Crystal; Case; Functional; Remark; Initial-state Ga 1s binding energy relative to the average for gallium in the defect-free film [eV]; Initial-state Ga 1s core-level binding energy shift relative to the same atom in the defect-free structure [eV]
low-density non-crystalline InGaZnO₄ (mass density 4.75 g/cm³); "Ga atom (bonded to 4 O; 2.59 Å from the defect) at interstitial H (charge -1; as a hydroxyl; nearest metals Zn at 2.4 Å, Zn at 2.4 Å, Zn at 2.5 Å, Zn at 2.5 Å and Ga at 2.6 Å)"; DFT (r2SCAN); "not checked against measurements; a learned potential made the glass; it may ionize in a larger cell; metals trap two of the electrons, and in HSE06 such forms are almost never as stable as charge +1; without the cell's charged background, about 0.2 eV higher per unit of positive charge; with the core hole its sign may differ"; -0.27; -0.39